r2SCAN predicts that the fcc Al Σ13 (510)[001] symmetric tilt grain boundary containing Mg (substituting on the most open Al site, one solute atom per 1.22 nm²) (remark: this method missed its lab check) has an energy of the segregated solute minus that of the solute on a substitutional site in bulk Al of -0.62 eV.